r²SCAN+rVV10 gives Cs$_{2}$Ag$_{2}$ZrSe$_{4}$ (space group P4$_{2}$/mcm) a net magnetization of 0.00 μ_B/atom. r²SCAN+rVV10 gives Au$_{3}$AsSe$_{4}$ (space group Pmn2$_{1}$) a net magnetization of 0.00 μ_B/atom. r²SCAN+rVV10 predicts that RbCdScTe$_{3}$ (space group Cmcm) has a net magnetization of 0.00 μ_B/atom. rev-vdW-DF2 predicts that HfAs2 (space group Pnma) has a net magnetization of 0.00 μ_B/atom. DFT (r2SCAN) predicts that ThOs$_{4}$B$_{4}$ (space group P4$_{2}$/n) has a net magnetization of 0.00 μ_B/atom. hybrid DFT (HSE06) gives MgHgS$_{2}$ (space group P$\bar{4}$m2) a net magnetization of 0.00 μ_B/atom. DFT (r2SCAN) predicts that Zr$_{6}$Ru$_{7}$Al$_{16}$ (space group Fm$\bar{3}$m) has a net magnetization of 0.00 μ_B/atom. hybrid DFT (HSE06) gives Sc$_{2}$SnTe$_{4}$ (space group C2/m) a net magnetization of 0.00 μ_B/atom. DFT (r2SCAN) predicts that Ti$_{2}$ZnGe$_{3}$ (space group Amm2) has a net magnetization of 0.00 μ_B/atom. DFT (r2SCAN) gives Nb$_{3}$Au (space group Pm$\bar{3}$n) (remark: the magnetic order is undecided) a net magnetization of 0.17 μ_B/atom. r²SCANh gives BaV4O9 (space group P4/n) a net magnetization of 0.00 μ_B/atom. hybrid DFT (HSE06) gives Sc3MoO6 (space group Ia-3) a net magnetization of 0.00 μ_B/atom. r²SCAN+rVV10 gives Ge$_{2}$TeSe (space group R$\bar{3}$m) a net magnetization of 0.00 μ_B/atom. r²SCAN+U gives Zr$_{2}$MoO$_{6}$ (space group P$\bar{1}$) (remark: the magnetic order is undecided) a net magnetization of 0.22 μ_B/atom. DFT (r2SCAN) gives Sc$_{3}$Ir$_{3}$GaGe$_{2}$ (space group P$\bar{6}$2m) a net magnetization of 0.00 μ_B/atom. DFT (r2SCAN) predicts that MgNbPd$_{6}$ (space group P4/mmm) has a net magnetization of 0.00 μ_B/atom. DFT (r2SCAN) predicts that Ca6MnO8 (space group Fm-3m) has a net magnetization of 0.00 μ_B/atom. DFT (r2SCAN) gives HoFe6Ga6 (space group Immm) (remark: 4f moments left out) a net magnetization of 1.01 μ_B/atom. r²SCAN+rVV10 gives TaVO$_{5}$ (space group P2$_{1}$2$_{1}$2$_{1}$) a net magnetization of 0.00 μ_B/atom. DFT (r2SCAN) gives CdSnSbP (space group Cc) a net magnetization of 0.00 μ_B/atom. DFT (PBEsol) gives Sc3Ti5N8 (space group R-3m) a net magnetization of 0.00 μ_B/atom. DFT (r2SCAN) gives Sc7In3N2 (space group Cmmm) a net magnetization of 0.00 μ_B/atom. DFT (r2SCAN) predicts that BiAlB2O6 (space group R-3) has a net magnetization of 0.00 μ_B/atom. r²SCAN+rVV10 gives AgRhS$_{2}$ (space group R3m) a net magnetization of 0.00 μ_B/atom. DFT (r2SCAN) predicts that Pr$_{5}$Si$_{4}$ (space group P4$_{1}$2$_{1}$2) (remark: 4f moments left out) has a net magnetization of 0.22 μ_B/atom. r²SCAN+U predicts that La2Ni2O5 (space group C2/c) has a net magnetization of 0.00 μ_B/atom. r²SCAN+U gives spessartine (Mn$_{3}$Al$_{2}$Si$_{3}$O$_{12}$) (remark: the magnetic order is undecided) a net magnetization of 0.00 μ_B/atom. DFT (r2SCAN) gives TiTaB$_{4}$ (space group P6/mmm) a net magnetization of 0.00 μ_B/atom. r²SCAN+rVV10 predicts that BaSrMgSb2 (space group Cmc21) has a net magnetization of 0.00 μ_B/atom. DFT (r2SCAN) gives Hf$_{8}$GeSi$_{7}$ (space group P$\bar{1}$) a net magnetization of 0.00 μ_B/atom. r²SCAN+rVV10 gives ScTi$_{3}$As$_{2}$ (space group I4mm) a net magnetization of 0.00 μ_B/atom. DFT (r2SCAN) gives SrCa$_{2}$CdO$_{4}$ (space group R$\bar{3}$m) a net magnetization of 0.00 μ_B/atom.